PET-OMat-S (machine-learned potential) run on IrAlF6 in R-3 finished: single-crystal elastic constant C44 = 65.79 GPa, Voigt-Reuss-Hill Poisson ratio ν_VRH = 0.146, aggregate compressional wave velocity VP = 3.989 km/s, transverse sound velocity vt of the polycrystalline aggregate = 2.567 km/s, elastic Debye temperature θD = 366.0 K
r²SCAN run on ZrTiSi in I4/mmm, #139, +2.4% biaxial strain in the (001) plane, other dimensions held finished: density of states N(E) averaged over approximately EF ± 0.2 eV = 1.012 states/eV per atom, strain energy Es = 18.85 meV atom⁻¹, average in-plane stress (tensile positive) = 6.698 GPa
GGA-PBEsol run on ordered CaIn2Si0.5Ge1.5 in Cm, #8 finished: ΔHf = -0.26 eV/atom
r²SCAN run on MgPb5ZnTe7 in R3m, #160 (remark: without LO-TO splitting) finished: ω_max(Γ) = 271 cm-1
GGA-PBEsol run on Hf2Pt3Al in R-3m, #166 finished: ΔHf = -0.96 eV/atom
TM run on Mn2N in P63/mmc, at 2 GPa finished: density of states N(E) averaged over approximately EF ± 0.2 eV = 0.922 states/eV per atom
HISS+SOC run on Hf2PS2 in R-3m finished: calculated bandgap energy = 0.00 eV
r²SCAN run on KInCl3 in R3, #146, +1% biaxial strain in the (0001) plane finished: static εr = 10.1
r²SCAN run on ordered MnCo2In2.5Ga0.5 in I4/mmm, #139 finished: density of states N(E) averaged over approximately EF ± 0.4 eV = 0.721 states/eV per atom, spin polarisation of the electronic states near the Fermi level = -49.32 %, largest local spin magnetic moment μ_spin = 3.849 μB
r²SCAN run on Rb2Zn2OSe2 in C2/m, #12, +1% uniaxial strain along [100] finished: largest O–ligand distance in the first coordination shell = 1.895 Å, mean transverse normal strain = -0.236 %
r²SCAN run on InGaAlN3 in P3m1, #156 finished: a = 3.263 Å, c-axis lattice parameter = 8.082 Å, volumetric mass density = 5.649 g cm⁻³, mean nearest-neighbour (NN) spacing = 1.941 Å, minimum distance from In to its nearest neighbors = 2.086 Å, largest In–ligand distance in the first coordination shell = 2.186 Å
HSE run on LaYRhPd in Amm2, #38, on the lattice of LaYRhNi finished: density of states N(E) averaged over approximately EF ± 0.2 eV = 0.523 states/eV per atom, mean magnitude of the group velocity on the Fermi surface = 5.037 10⁵ m/s